Cu₃NiAl₈ (Pm3̄m) was studied in HSE06, where its lowest Γ-point phonon frequency excluding acoustic modes (imaginary reported as negative) equals 157.4 cm^-1.

Within LDA, Cu₂WBr₆ (R3̄) (remark: doubtful: a missing or small moment may come from starting with too little spin, or none) is found to have an electronic density of states near the Fermi level (within about 0.2 eV) of 0.989 states/eV per atom and a largest atomic spin magnetic moment of 0.000 μB.